According to PBEsol+DMFT, RuIrAu2 (space group I-4m2, tetragonal) has a calculated band gap of 0.0 eV.
At the r²SCAN level, post-perovskite calcium stannate shows a lowest optical phonon at the zone centre (negative if imaginary) of 90.14 cm⁻¹, a mean lattice thermal conductivity at 300 K of 12.86 W/(m K) and a mean lattice thermal conductivity at 300 K with a single isotope of each element of 13.11 W/(m K). In experiments on CaSnO3 (Pnma), the thermal conductivity is 0.0333 W/(cm K) (338.6 K, specimen density 5.08 g/cm3, 0.57% water absorption).